First-principles data

1. Li2MnS2O8 [P21/c]: r2SCAN net magnetization 0.00 μB/atom